{"compound": "triclinic MnP2O7", "space_group": "P-1, No. 2", "method": "r²SCAN+U", "hole effective mass at 9° from [011] [m0]": 3.3, "hole effective mass mh* at 13° from the (100) normal [m0]": 6.9}
{"compound": "orthorhombic KSeF5", "space_group": "Pnma, No. 62", "method": "r2SCAN", "effective hole mass parallel to b [m0]": 11, "hole mass parallel to the c-axis [m0]": 15, "mh* (∥ a) [m0]": 27}
{"compound": "tetragonal NbO(AsO4)", "space_group": "P4/n, No. 85", "method": "r2SCAN", "valence-band hole effective mass within the ab plane [m0]": 4.7, "hole mass parallel to the c-axis [m0]": 1.7}
{"compound": "triclinic C30H24MnN4O8", "space_group": "P-1, No. 2", "method": "r²SCAN+rVV10", "effective hole mass mh parallel to [011] [m0]": 16}
{"compound": "monoclinic YTiBO5", "space_group": "C2/c, No. 15", "method": "r2SCAN", "hole effective mass mh* at 8° from the (100) normal [m0]": 1.7, "hole effective mass at 8° from the c axis [m0]": 3.3, "effective hole mass parallel to b [m0]": 4.1}
{"compound": "monoclinic Rb2Zn3(P2O7)2", "space_group": "P2_1, No. 4", "method": "r2SCAN", "hole effective mass at 5° from [10−1] [m0]": 33, "effective hole mass parallel to b [m0]": 36}
{"compound": "clinopyroxene MgGeO3", "space_group": "C2/c, No. 15", "method": "r2SCAN", "effective hole mass along a direction 27° from the a axis [m0]": 0.95, "effective hole mass parallel to b [m0]": 5.5, "hole effective mass at 27° from the c* axis [m0]": 7.8}
{"compound": "monoclinic Tl2AgUSe4", "space_group": "P2/m, No. 10", "method": "r²SCAN+rVV10", "hole effective mass at 11° from [10−1] [m0]": 0.29, "effective hole mass parallel to b [m0]": 0.51, "effective hole mass mh parallel to [101] [m0]": 0.81}